* gas-phase dissociation GaF3(C2H4)⁻ (rearranged) → GaF3⁻ + C2H4: ωB97M-V//ωB97X-D3(BJ) (remark: not checked against measurements) dissociation energy at 0 K 0.66 eV
* gas-phase dissociation SnH(NMe2)2⁻ → Sn(NMe2)2 + H⁻: ωB97M-V//ωB97X-D3(BJ) (remark: not checked against measurements) dissociation energy at 0 K 2.48 eV
* Si⁻ + Br dissociation channel of gas-phase SiBr⁻: ωB97M-V//ωB97X-D3(BJ) (remark: not checked against measurements) dissociation energy at 0 K 3.69 eV
* gas-phase dissociation Mg(NMe2)(OH)⁻ → Mg(NMe2) + OH⁻: ωB97M-V//ωB97X-D3(BJ) (remark: not checked against measurements) dissociation energy at 0 K 3.29 eV
* the gas-phase dissociation OsO3⁻ → OsO2 + O⁻: ωB97M-V//ωB97X-D3(BJ) (remark: not checked against measurements) dissociation energy at 0 K 7.02 eV
* gas-phase dissociation Ta(CH2Ph)Cl4⁺ → Ta(CH2Ph)Cl3 + Cl⁺: ωB97M-V//ωB97X-D3(BJ) (remark: not checked against measurements) dissociation energy at 0 K 8.46 eV
* gas-phase dissociation tBu-amd⁻ → (CH3)3CNCNC(CH3)3⁻ (as loosely held pieces) + CH3, parent molecule: the neutral radical of the N,N'-di-tert-butylacetamidinato ligand: ωB97M-V//ωB97X-D3(BJ) (remark: not checked against measurements) dissociation energy at 0 K 2.90 eV
* the gas-phase dissociation TiHCl3⁺ (rearranged) → TiHCl2 + Cl⁺: ωB97M-V//ωB97X-D3(BJ) (remark: not checked against measurements) dissociation energy at 0 K 8.04 eV
* gas-phase fragmentation of the TeOCl₂⁻ anion to TeOCl⁻ and atomic chlorine: ωB97M-V//ωB97X-D3(BJ) (remark: not checked against measurements; a ground state's spin is unsure) dissociation energy at 0 K 3.12 eV
* gas-phase dissociation SbH2(OEt)⁻ → SbH(OEt)⁻ + H: ωB97M-V//ωB97X-D3(BJ) (remark: not checked against measurements) dissociation energy at 0 K 1.53 eV
* gas-phase dissociation YCp2⁻ → YCp⁻ + Cp: ωB97M-V//ωB97X-D3(BJ) (remark: not checked against measurements; spin-contaminated) dissociation energy at 0 K 4.09 eV
* gas-phase fragmentation [SiOF(OH)]⁺ → [SiOF]⁺ + OH: ωB97M-V//ωB97X-D3(BJ) (remark: not checked against measurements) dissociation energy at 0 K 4.48 eV